## InAlGaAs₂Sb in No. 8
DFT (LDA) results
excess enthalpy over a mechanical mixture of Cm InGa₂As₂Sb and Cm InAl₂As₂Sb: 7.885 meV per atom